- CuCrC2O6 (R-3, #148): r²SCAN largest spin moment on one atom 3.010 μB
- GdCo2SiC (Cmcm, #63): PBE+U largest spin moment on one atom 6.880 μB
- SrCoSi2O6 (C2/c): r²SCAN largest spin moment on one atom 2.710 μB
- PbBiFeTiO6 (Imm2), -1.5% biaxial strain in the (100) plane: LAK largest spin moment on one atom 4.059 μB